Simulation summary

- NbAu4 (I4/m): HSE06 (remark: doubtful: it includes the strain energy of another functional's geometry) energy of formation 0.01 eV per atom
- SrNbIr (P4/nmm): PBEsol energy of formation -0.27 eV per atom
- Zr3S2Te2Se2 (P1): r²SCAN (remark: doubtful: it includes the strain energy of another functional's geometry) energy of formation -1.47 eV per atom
- Ta3V3FeIr (R3): BEEF-vdW energy of formation -0.25 eV per atom